Simulation summary

DFT-r2SCAN predicts that delafossite copper scandium oxide (R-3m, #166) has a highest directional κ_L at 300 K (r2SCAN) of 28.85 W/(m K).
DFT-r2SCAN gives Hf3SnO8 (P1) (temperature: 300) a highest directional κ_L at 300 K (r2SCAN) of 7.66 W/(m K), an isotopically pure average lattice thermal conductivity at 300 K (r2SCAN, BTE) of 6.91 W/(m K), a r2SCAN BTE 4ph share of heat-carrying phonon scattering at T = 300 K of 4.5 %, a mean free path above which phonons carry half of the heat at 300 K (Boltzmann transport, r²SCAN) of 44.9 nm, a lattice thermal conductivity κ_a at 300 K from r2SCAN BTE calculations of 7.43 W/(m K) and a lattice thermal conductivity along the b axis at 300 K (BTE, r2SCAN) of 7.36 W/(m K).
DFT-r2SCAN gives SrAl4O7 (C2/c) a highest directional κ_L at 300 K (r2SCAN) of 10.96 W/(m K).
DFT-r2SCAN gives Sr3Al2O6 (I4/mmm) a highest directional κ_L at 300 K (r2SCAN) of 10.23 W/(m K).
DFT-r2SCAN predicts that AlCdSbTe (R3m, #160) has a highest directional κ_L at 300 K (r2SCAN) of 9.79 W/(m K).
DFT-r2SCAN gives ScCa2SbO6 (P2_1/c, #14) a highest directional κ_L at 300 K (r2SCAN) of 7.41 W/(m K).
DFT-r2SCAN predicts that YSc(BO3)2 (R-3) has a highest directional κ_L at 300 K (r2SCAN) of 9.32 W/(m K).
DFT-r2SCAN predicts that Bi2Si3O9 (P6_3/m, #176) has a highest directional κ_L at 300 K (r2SCAN) of 2.79 W/(m K).
DFT-r2SCAN predicts that HT-clinoenstatite magnesium metasilicate has a highest directional κ_L at 300 K (r2SCAN) of 12.10 W/(m K).
DFT-r2SCAN predicts that ZrGe2O6 (P-31m, #162) has a highest directional κ_L at 300 K (r2SCAN) of 17.74 W/(m K).
DFT-r2SCAN gives BaY2O4 (Pnma) a highest directional κ_L at 300 K (r2SCAN) of 8.65 W/(m K).